{"formula": "C_O-H complex near the amorphous Al2O3/bixbyite In2O3(001) interface", "case": "2.5 Å into the bixbyite In2O3 from interface 1", "xc": "TASK", "remark": "one site in one model; the passivant doesn't stay bonded at the defect; includes a wider rearrangement of the stack; an unsure charge correction; its depth differs with its charge; the same calculation in HSE06 missed its lab check", "transition level above valence band of bixbyite In2O3 (+7/+3) [eV]": 1.73}